First-principles data

| crystal | space group | system | method | result |
|---|---|---|---|---|
| Ni3Cd3AlAs | No. 25 | - | PBEsol | lattice constant a 3.569 Å; cell parameter along the b axis 8.296 Å; lattice parameter c 4.136 Å; ρ 8.342 g/cm^3; mean nearest-neighbor separation 2.578 Å; shortest Ni–neighbor distance in the first coordination shell 2.504 Å |
| C3Si2 | No. 160 | biaxially strained by -3% in the (11-20) plane | PBEsol | lattice constant a 2.934 Å; lattice parameter c 36.40 Å; ρ 3.316 g/cm^3; mean nearest-neighbor separation 1.694 Å; shortest C–neighbor distance in the first coordination shell 1.507 Å; largest C–ligand distance in the first coordination shell 1.837 Å |